PBEsol+DMFT gives Co5PdNi6 (Cmmm) a largest lasting moment of a d shell in the paramagnet of 1.277 μB, a largest instantaneous moment of a d shell of 1.759 μB and a mass enhancement of the quasiparticles of 2.834.
PBEsol+DMFT predicts that Fe3Al2Si3 (P-1) has a largest lasting moment of a d shell in the paramagnet of 0.050 μB and a largest instantaneous moment of a d shell of 1.591 μB.
PBEsol+DMFT predicts that the (100) surface of TiSiO4 (P-421m) (10.9 Å film) has a largest lasting moment of a d shell in the paramagnet of 0.022 μB and a largest instantaneous moment of a d shell of 1.184 μB.
PBEsol+DMFT predicts that TiV3N2 (Imma, No. 74) has a largest lasting moment of a d shell in the paramagnet of 0.292 μB, a largest instantaneous moment of a d shell of 1.865 μB and a mass enhancement of the quasiparticles of 1.363.
PBEsol+DMFT predicts that NiCo (P2/m, No. 10) has a largest lasting moment of a d shell in the paramagnet of 1.020 μB, a largest instantaneous moment of a d shell of 1.688 μB and a mass enhancement of the quasiparticles of 2.490.
PBEsol+DMFT gives NiAuSnSb (P3m1, No. 156) a largest lasting moment of a d shell in the paramagnet of 0.046 μB and a largest instantaneous moment of a d shell of 0.949 μB.
PBEsol+DMFT gives ZrTi2WC4 (C2/m, No. 12) a largest lasting moment of a d shell in the paramagnet of 0.000 μB, a largest instantaneous moment of a d shell of 1.497 μB and a mass enhancement of the quasiparticles of 1.033.
PBEsol+DMFT gives the point defect Mg(Ti) in TiV3 (Fm-3m, No. 225) (on 1 of 8 sublattice sites) a largest lasting moment of a d shell in the paramagnet of 0.623 μB and a largest instantaneous moment of a d shell of 2.059 μB.
PBEsol+DMFT gives the point defect V(Ca)× in Ca2CrPO7 (Cm, No. 8) (33-site supercell) a largest lasting moment of a d shell in the paramagnet of 0.923 μB and a largest instantaneous moment of a d shell of 1.794 μB.
PBEsol+DMFT gives Zr3Pd4Sb2As2 (I-42m, No. 121) a largest lasting moment of a d shell in the paramagnet of 0.012 μB and a largest instantaneous moment of a d shell of 0.806 μB.
PBEsol+DMFT gives Ti2Nb2CN3(110) surface (P4mm, No. 99) (4.3 Å slab) a largest lasting moment of a d shell in the paramagnet of 0.120 μB, a largest instantaneous moment of a d shell of 1.651 μB and a mass enhancement of the quasiparticles of 1.139.
PBEsol+DMFT gives CoCu2Al3 (P3m1, No. 156) a largest lasting moment of a d shell in the paramagnet of 0.330 μB, a largest instantaneous moment of a d shell of 1.389 μB and a mass enhancement of the quasiparticles of 1.415.
PBEsol+DMFT predicts that Sn2TiTe3Se3 (P1, No. 1) has a largest lasting moment of a d shell in the paramagnet of 0.097 μB, a largest instantaneous moment of a d shell of 1.512 μB and a mass enhancement of the quasiparticles of 1.036.
PBEsol+DMFT predicts that BaAgCrTe3(010) surface (P21/m, No. 11) (8.5 Å slab) has a largest lasting moment of a d shell in the paramagnet of 3.579 μB and a largest instantaneous moment of a d shell of 3.784 μB.
PBEsol+DMFT predicts that D019 TiCo3 has a largest lasting moment of a d shell in the paramagnet of 0.299 μB, a largest instantaneous moment of a d shell of 1.619 μB and a mass enhancement of the quasiparticles of 1.488.
PBEsol+DMFT gives WC-type VC a largest lasting moment of a d shell in the paramagnet of 0.282 μB, a largest instantaneous moment of a d shell of 1.749 μB and a mass enhancement of the quasiparticles of 1.269.
PBEsol+DMFT predicts that a neutral Al vacancy in ScNiAlO4 (Imma) (28-atom cell) (remark: not the ground state) has a largest lasting moment of a d shell in the paramagnet of 1.512 μB and a largest instantaneous moment of a d shell of 1.679 μB.
PBEsol+DMFT gives BaMnF4(010) surface (Cmc21, No. 36) (7.5 Å slab) (remark: not the ground state) a largest lasting moment of a d shell in the paramagnet of 4.915 μB and a largest instantaneous moment of a d shell of 4.924 μB.
PBEsol+DMFT gives Ga2V2O7(010) surface (C2/m, No. 12) (8.5 Å slab) a largest lasting moment of a d shell in the paramagnet of 0.768 μB, a largest instantaneous moment of a d shell of 1.606 μB and a mass enhancement of the quasiparticles of 2.468.
PBEsol+DMFT predicts that BaVNiP2(100) surface (I-4m2, No. 119) (7.7 Å slab) has a largest lasting moment of a d shell in the paramagnet of 2.028 μB and a largest instantaneous moment of a d shell of 2.558 μB.
PBEsol+DMFT gives the point defect Co(Ir) in IrO2 (P42/mnm, No. 136) (12.5% Co substitution) a largest lasting moment of a d shell in the paramagnet of 0.182 μB and a largest instantaneous moment of a d shell of 1.204 μB.
PBEsol+DMFT gives As substituting for Se (next to 3 Cr and 1 In) in InCr4CoSe8 (I-4m2) (1 in 16) a largest lasting moment of a d shell in the paramagnet of 3.192 μB and a largest instantaneous moment of a d shell of 3.416 μB.
PBEsol+DMFT predicts that IrNi5(010) surface (Amm2, No. 38) (3.8 Å slab) has a largest lasting moment of a d shell in the paramagnet of 0.717 μB, a largest instantaneous moment of a d shell of 1.060 μB and a mass enhancement of the quasiparticles of 2.525.
PBEsol+DMFT predicts that the point defect Fe(Mn) in In2MnZnF6 (Fm-3m, No. 225) (on 1 of 4 sublattice sites) has a largest lasting moment of a d shell in the paramagnet of 4.907 μB and a largest instantaneous moment of a d shell of 4.917 μB.